Within LAK on r2SCAN geometries, an O atom (bonded to 3 Ga at 1.80 to 2.04 Å) in a-InGaO (In:Ga = 1:5) (non-defective cell, melt-quench realization 7) (remark: such values missed their lab check; a learned potential made the glass) is found to have a quadrupole coupling C_Q of ¹⁷O of 5.35 MHz.

Within r²SCAN, iridium substituting for titanium in Ti2CN (I41/amd) (ordered alloy) (remark: not checked against measurements) is found to have a solution energy (against bulk Ir and bulk Ti) of 5.26 eV.

the reaction Co(iPr-amd)* + H* → Co* + HiPr-amd* on Co/Si-terminated CoSi2(110) (HiPr-amd: N,N'-diisopropylacetamidine, iPr-amd: N,N'-diisopropylacetamidinate) was studied in rev-vdW-DF2 (remark: this method missed its lab check), where its activation barrier from the separately adsorbed reactants equals 1.01 eV.

Within r²SCAN, an O atom (neighbours Zn at 1.94 Å (which has 4 O), Zn at 1.97 Å (2 O), Ga at 1.97 Å (4 O), In at 2.15 Å (5 O); 3.28 Å from the defect) at an O vacancy holding one H (charge 0; as H on metal; the missing O was bonded to 1 In and 2 Zn; nearest metals Zn at 1.5 Å, Zn at 2.2 Å, In at 2.3 Å, Ga at 3.0 Å and Zn at 3.4 Å) in low-density a-InGaZnO4 (ρ = 5.53 g/cm³) (remark: not checked against measurements; a learned potential made the glass; it may ionize in a larger cell; this form is never the stable one in HSE06) is found to have an isotropic ¹⁷O hyperfine coupling of -32.9 MHz, a principal ¹⁷O hyperfine value (smallest in size) of -26.0 MHz, a principal ¹⁷O hyperfine value (middle in size) of -26.2 MHz and a principal ¹⁷O hyperfine value (largest in size) of -46.6 MHz.

An Al atom (in C2H6Al; bonded to 2 C, and to 2 Si and 2 Ti of the surface) of reacted AlHMe2 (split into C2H6Al (on Si and Ti) and H (on Si and Ti)) on bare C54-TiSi2(001) (coverage 0.64 per nm²) was studied in r2SCAN ΔSCF on r2SCAN+rVV10 geometries (remark: not checked against measurements; the thin slab distorts; the surface is metastable, as it has a lower form; other products may be lower), where its core-level Al 2p3/2 binding-energy shift (relative to Al bonded to H and 2 C in gaseous AlHMe2, after adding the adsorbate-free surface's work function) equals -3.43 eV, its initial-state part of the Al 2p3/2 shift (relative to Al bonded to H and 2 C in gaseous AlHMe2, after adding the adsorbate-free surface's work function) equals -0.04 eV and its final-state (screening) part of the Al 2p3/2 shift (relative to Al bonded to H and 2 C in gaseous AlHMe2, after adding the adsorbate-free surface's work function) equals -3.39 eV.

Within binary-encounter-Bethe (BEB) theory on G0W0 levels//ωB97X-D3(BJ), gaseous Hdmae (name: 2-dimethylaminoethanol) (remark: not checked against measurements) is found to have a total electron-impact ionization cross section at 70 eV of 15.8 Å², a total electron-impact ionization cross section at 100 eV of 15.6 Å², a total electron-impact ionization cross section at 200 eV of 12.6 Å², a total electron-impact ionization cross section at 500 eV of 7.45 Å² and a total electron-impact ionization cross section at 1000 eV of 4.54 Å².

Within PBE0-D3(BJ)/SMD//B3LYP-D4, the conversion of HF and Zr(OH)(OSiH3)3 to SiH3(OH) and ZrF(OH)(OSiH3)2 in an aqueous medium (in pure water, 1 M undissociated molecules, continuum solvation only) (remark: checked against only a few measurements; the continuum hydrates HF too weakly) is found to have a Gibbs energy of reaction at 25 °C of -33.3 kJ/mol.

Within r2SCAN+rVV10 with HSE06 band edges, Re on Al's site in Al2SbAs (P-4m2) (an ordered alloy) (remark: such peaks were too low in GaN) is found to have an emission peak if radiative (electron capture at charge +1) of 0.69 eV.

Within rev-vdW-DF2, an ordered monolayer of the carboxylic acid C8H8O2 (R-COOH → RCOO* + H*, R = benzyl, H* on a surface anion) on bare AlN(10-10) (2.59 molecules per nm², 2 per cell) (remark: this kind of calculation missed its lab check) is found to have a monolayer thickness (from the uncoated surface's top atom to the molecules', not counting H) of 4.8 Å.

Within RPBE//r2SCAN+rVV10, the etch step (*Si)2(*SiH)SiH + H(g) → (*Si)2SiH2 + *SiH (H• breaking the Si-Si dimer bond; doped with P; P in place of a subsurface Si, two bonds from the site) on H-terminated Si(100)-(2×1) (one H per dimer atom) (in-plane cell area of 1.18 nm²) (remark: not checked against measurements; a state is metallic, and so sensitive to the k-mesh) is found to have a reaction energy (from the separated reactants to the product, at the best site found) of -1.82 eV.

Magnesium substituting for silicon next to antisite carbon on the silicon sublattice in 4H-SiC (4H, q = -2, Si site (4 × C at 1.88–1.89 Å)) was studied in r²SCAN (remark: such values missed their lab check), where its initial-state Si 2p binding-energy shift from the perfect crystal (one atom 4.5 Å from the defect's centre) equals -0.73 eV.

Within r²SCAN, a substitutional tungsten atom in Ge (μ_tot(q = 0) = 2 μB, μ_tot(q = -1) = 1 μB) (remark: the spin is unsure; one charge would lose its carrier to a band; this method missed its lab check) is found to have a transition level above valence band (0/-1) of 0.54 eV and a transition level below conduction band (0/-1) of -0.09 eV.